When Re₃SnS₄Se₄ (Pmm2) is calculated with PBE+D3(BJ), the energy of formation is -0.27 eV/atom.

We ran MACE-MPA-0 (machine-learned potential) on the Ru-Cu-Al compound RuCu<sub>2</sub>Al<sub>3</sub> (Fmm2, orthorhombic) and found that its energy of formation is -0.19 eV/atom.

When Mg<sub>2</sub>GeZnO<sub>4</sub> (P4mm, tetragonal) is calculated with DFT (PBE), the energy of formation is -1.83 eV/atom.

We ran MACE-MPA-0 (machine-learned potential) on Ta<sub>5</sub>SiC<sub>6</sub> (P31m, trigonal) and found that its energy of formation is -0.24 eV/atom.

When Heusler LaAu2In (Fm-3m) is calculated with r2SCAN+rVV10 (remark: doubtful: it includes the strain energy of another functional's geometry), the energy of formation is -0.77 eV/atom.

We ran rev-vdW-DF2 on lithium gold tantalum iodide (LiAuTaI<sub>6</sub>) (R3, rhombohedral) and found that its energy of formation is -0.74 eV/atom.

When the Hf-Mo compound HfMo (Cmmm, orthorhombic) is calculated with r2SCAN meta-GGA, the energy of formation is 0.09 eV/atom.

We ran DFT-LDA on the Cu-Al-Sn compound Cu<sub>2</sub>AlSn (P-6m2, hexagonal) and found that its energy of formation is -0.06 eV/atom.

We ran DFT-LDA on the Au-Ag-Sn compound Au<sub>3</sub>Ag<sub>3</sub>Sn<sub>2</sub> (Pmm2, orthorhombic) (remark: doubtful: it includes the strain energy of another functional's geometry) and found that its energy of formation is 0.08 eV/atom.

When the Co-Ag compound CoAg (P-6m2, hexagonal) is calculated with r2SCAN meta-GGA (remark: doubtful: it includes the strain energy of another functional's geometry), the energy of formation is 0.41 eV/atom.

We ran MACE-MPA-0+D3(BJ) (machine-learned potential) on magnesium cadmium zinc oxide (MgCdZnO<sub>3</sub>) (Cm, monoclinic) and found that its energy of formation is -1.85 eV/atom.

When Cd4ZnTe5 (Imm2) is calculated with DFT (PBE), the energy of formation is -0.46 eV/atom.

We ran SevenNet-0 (machine-learned potential) on Ni<sub>4</sub>GeSi (Pmn2<sub>1</sub>, orthorhombic) and found that its energy of formation is -0.44 eV/atom.

We ran PET-OMat-S (machine-learned potential) on tantalum titanium carbide (TaTi<sub>2</sub>C<sub>3</sub>) (Immm, orthorhombic) and found that its energy of formation is -0.86 eV/atom.

We ran PBE+U on MnSb2F8 (P21/c) and found that its energy of formation is -2.73 eV/atom.

When strontium lead titanium oxide (SrPbTi<sub>2</sub>O<sub>6</sub>) (P4mm, tetragonal) is calculated with MACE-MPA-0 (machine-learned potential), the energy of formation is -2.87 eV/atom.

We ran r2SCAN meta-GGA on TiNb3O8 (Immm) and found that its energy of formation is -2.95 eV/atom.

We ran DFT (PBEsol) on BaZnF4 (R-3m) and found that its energy of formation is -2.88 eV/atom.

We ran PET-MAD-S 1.6 (machine-learned potential) on MoZr<sub>2</sub>CN<sub>2</sub> (P3m1, trigonal) and found that its energy of formation is -1.24 eV/atom.

When TiSiO<sub>4</sub> (titanium orthosilicate) (Cmmm, orthorhombic) is calculated with DFT (PBEsol), the energy of formation is -2.93 eV/atom.

We ran SevenNet-l3i5 (machine-learned potential) on indium lead rhenium oxide (InPb<sub>2</sub>ReO<sub>6</sub>) (Fm-3m, cubic) and found that its energy of formation is -1.25 eV/atom.

When β-AlGaO3 (C2/m) is calculated with DFT (PBE), the energy of formation is -2.43 eV/atom.

We ran rev-vdW-DF2 on hafnium tantalum silicide (HfTa<sub>3</sub>Si<sub>4</sub>) (Pm, monoclinic) and found that its energy of formation is -0.47 eV/atom.

When zirconium tungsten aluminum nitride (Zr<sub>2</sub>WAlN<sub>4</sub>) (Cm, monoclinic) is calculated with r2SCAN+rVV10 (remark: doubtful: it includes the strain energy of another functional's geometry), the energy of formation is -1.19 eV/atom.

We ran rev-vdW-DF2 on GeBiSbTe₄ (R3m) and found that its energy of formation is -0.15 eV/atom.

When titanium indium nitride (TiInN<sub>2</sub>) (P4/mmm, tetragonal) is calculated with r2SCAN meta-GGA, the energy of formation is -0.62 eV/atom.

We ran PET-MAD-S 1.6 (machine-learned potential) on scandium gallium aluminum nitride (Sc<sub>3</sub>Ga<sub>3</sub>AlN<sub>7</sub>) (Cm, monoclinic) and found that its energy of formation is -1.20 eV/atom.

We ran DFT (PBEsol) on Ca₂HfRuO₆ (C2/m) and found that its energy of formation is -2.69 eV/atom.

When sodium lithium tantalum oxide (NaLiTa<sub>2</sub>O<sub>6</sub>) (R3, rhombohedral) is calculated with DFT (PBE) (remark: doubtful: it includes the strain energy of another functional's geometry), the energy of formation is -2.63 eV/atom.

When GeSiN2O (P21) is calculated with MACE-MPA-0 (machine-learned potential), the energy of formation is -1.19 eV/atom.

When the Ni-Au-Sn compound Ni<sub>2</sub>AuSn (Pm-3m, cubic) is calculated with DFT (PBEsol) (remark: doubtful: it includes the strain energy of another functional's geometry), the energy of formation is -0.09 eV/atom.

When MoWSe<sub>2</sub>Te<sub>2</sub> (P-6m2, hexagonal) is calculated with DFT-LDA, the energy of formation is -0.42 eV/atom.